compound	theory	As-N distance to the leaving ligand in the reactant [Å]	total Wiberg-Mayer bond order to the leaving ligand	relaxed force constant of the bond that breaks [N/m]	Bader charge on the leaving ligand in the reactant [e]	electronic dissociation energy to unrelaxed fragments [kJ/mol]
the gas-phase reaction AsH2(NHtBu) → AsH2 + NHtBu	PBE0-D3(BJ)	1.843	0.96	290	-0.46	262